First-principles data

formula  system  method  remark  initial-state O 1s binding-energy shift (relative to its element's mean in the defect-free film) [eV]  initial-state O 1s binding-energy shift (relative to the same atom without the defect) [eV]
amorphous In-Ga-Zn oxide (In:Ga:Zn = 5:1:3)  O atom (bonded to 2 In and 3 Zn; to 1 In and 3 Zn without the defect; 3.26 Å from the defect) at interstitial H (charge -1; as H on metal; nearest metals Zn at 1.7 Å, In at 1.9 Å, Zn at 2.6 Å, In at 3.2 Å and In at 3.3 Å)  r2SCAN  not checked against measurements; a learned potential made the glass; usually not the lowest form at this charge; includes a lasting rearrangement of the glass; without the cell's charged background, about 0.2 eV higher per unit of positive charge; with the core hole its sign may differ  -0.19  -0.14
amorphous In-Zn-O with In:Zn = 1:5  O atom (bonded to 5 Zn; to 4 Zn without the defect; 3.93 Å from the defect) at interstitial H (charge +1; as a hydroxyl; nearest metals Zn at 2.2 Å, Zn at 2.3 Å, Zn at 2.4 Å, Zn at 2.5 Å and Zn at 2.6 Å)  r2SCAN  not checked against measurements; a learned potential made the glass; without the cell's charged background, about 0.2 eV higher per unit of positive charge; with the core hole its sign may differ  0.13  0.32
amorphous In-Zn-O with In:Zn = 5:1  O atom (bonded to 4 In; 2.77 Å from the defect) at interstitial H (charge -1; as H on metal; nearest metals In at 1.9 Å, In at 2.0 Å, In at 2.9 Å, In at 3.1 Å and In at 3.3 Å)  r2SCAN  not checked against measurements; a learned potential made the glass; usually not the lowest form at this charge; includes a lasting rearrangement of the glass; without the cell's charged background, about 0.2 eV higher per unit of positive charge; with the core hole its sign may differ  0.37  -0.06
amorphous Ga-Zn-O with Ga:Zn = 5:1  O atom (bonded to 3 Ga; 3.01 Å from the defect) at an O vacancy (charge 0; the missing O was bonded to 3 Ga; nearest metals Ga at 1.5 Å, Ga at 1.7 Å, Ga at 2.4 Å, Ga at 3.1 Å and Ga at 3.4 Å)  r2SCAN  not checked against measurements; a learned potential made the glass; with the core hole its sign may differ  -0.20  -0.11